Computed values

Sn₂GeS₃Se₃ in P3m1, no. 156 / DD-r2SCANH / calculated maximum gap around the Fermi energy 1.056 eV / calculated E_LUMO − E_HOMO 1.056 eV
(112̄0)-oriented ZrAuGa surface in P6̄m2, no. 187, t_film = 4.3 Å / HSE06 (remark: doubtful: it includes the strain energy of another functional's geometry) / surface energy 1.63 J/m²
monoclinic Ba₂CoSi₂O₇, substitutional F on the O site (site 2 of 4), substitution level 1/28 / HSE06 / calculated maximum gap around the Fermi energy 2.289 eV / calculated E_LUMO − E_HOMO 2.289 eV / net spin magnetisation per cell 11 μB / maximum spin magnetic moment on a single atom 2.626 μB
K₂Te₅ in C2/m, no. 12, neutral K vacancy, K-rich case, periodic cell with 28 atoms / r²SCAN / E_form 2.77 eV
(0001)-oriented Fe₃Co₄Ge₂ surface in P3̄m1, no. 164, t_film = 22.1 Å / r²SCAN / net magnetization 1.63 μB/atom
(1 1 0)-oriented HfZrAg surface in I4mm, no. 107, t_film = 11.3 Å / r²SCAN / near-Fermi-level density of states (DOS, window half-width ≈ 0.2 eV) 1.083 states/eV per atom
Fe₃Co₂Ni₅ in P3m1, no. 156, substitutional Cu on the Ni site (site 5 of 5), dopant: Cu, 5% / MS-B86bl / near-Fermi-level density of states (DOS, window half-width ≈ 0.4 eV) 0.949 states/eV per atom / degree of spin polarisation around EF -61.22 % / net spin magnetisation per cell 57.96 μB / maximum spin magnetic moment on a single atom 2.629 μB
Au6Ag5Sn, (010) film, about 9 Å thick ({11-20} on the underlying hexagonal axes) / HSE12 / calculated energy band gap 0.00 eV
Sc₂Zr₃Zn₂ in R3m, no. 160, substitutional Mg on the Zn site (next to 4 Sc, 3 Zn and 4 Zr), substitution level 1/8 / r2SCAN+D3(BJ)-ATM / substitution energy E_sub 0.77 eV
Si₄C₃Ge in Pmn2₁, no. 31 / PET-OMat-S (machine-learned potential) / volume per atom 12.7 Å3/atom
(1 0 0)-oriented Mg₃Hf₂TiN₆ surface in C2/m, no. 12, t_film = 13.2 Å / HSEsol / ionization potential (IP) 4.52 eV
Fe₂PdNi₉ in P4/mmm, no. 123 / PBEsol / a-axis lattice constant 3.527 Å / cell length c 10.53 Å